Computed values

Compound  Symmetry  System  Method  Density of states N(E) averaged over approximately EF ± 0.4 eV [states/eV per atom]  Spin polarization near the Fermi level [%]  Highest spin moment of any atom [μB]
FeCo₄Ni₈  C2/m, No. 12  P = 4 GPa  BEEF-vdW  1.084  -66.87  2.629